Computed values

| Crystal | Symmetry | Case | Functional | Remark | net spin moment [μB per atom] | lab value |
|---|---|---|---|---|---|---|
| MnNi₇ | P6̄m2, #187 | - | BEEF-vdW | - | 0.94 | - |
| RuIr2Co2 | P-3m1 | spins 120° spiral | LDA | - | 0.00 | - |
| Hf₂FeSi | Cmcm, #63 | - | HSE06 | - | 0.21 | - |
| Ti₃Co₂Cu₂Al | Pmm2, #25 | - | PBEsol | - | 0.08 | - |
| FeO₂I | C2/m, #12 | - | HSE06 | - | 0.08 | - |
| RbCuMnTe₂ | I4̄m2, #119 | +1.2% strain applied along the [001] axis | mBJ | - | 1.00 | - |
| Mn₂Cl₂BrI | Cm, #8 | moments aligned in the same direction | optB86b-vdW+U | - | 1.67 | - |
| CoFe7 | Fm-3m | - | HSE06 | - | 2.88 | - |
| NbNi₄ | R3̄m, #166 | - | r²SCAN+rVV10 | - | 0.53 | - |
| tetragonal BiFeO₃ | - | +2.4% strain along the [110] axis, no transverse cell relaxation | HSE06 | - | 0.00 | BiFeO3 (perovskite): saturation moment per atom 0.01 μB (in a saturating field, 5 K, weak ferromagnetism of canted antiferromagnet, epitaxial film, SQUID magnetometry) |
| LuMn₆Se₈ | Fm3̄m, #225 | - | r2SCAN | not the ground state | 1.93 | - |
| TlMnF₃ | Pm3̄m, #221 | +2% strain along the [001] axis, no transverse cell relaxation | PBEsol | - | 0.00 | - |
| Ba₂LuRuO₆ | Fm3̄m, #225 | initial space group P1̄ | r2SCAN | not the ground state | 0.30 | - |
| V₃Nb₃Ge₂Si | P6̄2m, #189 | under 10 GPa | OFR2 | - | 0.37 | - |
| La₃Mg₄Tb | P4/mmm, #123 | - | PBEsol | - | 0.74 | - |
| Fe5Co2Pd | I-4m2 | +1% biaxial strain in the (001) plane | r2SCAN | - | 2.23 | - |